- Ru: the Ru(0001) surface with 3 N and 3 H added, and 1 Ru removed, structure 2b33dc: r²SCAN energy relative to the starting structure -0.99 eV
- Si: the Si(001) surface with 1 As, 2 Cl and 2 H added, structure efc700: PBEsol energy relative to the starting structure -0.79 eV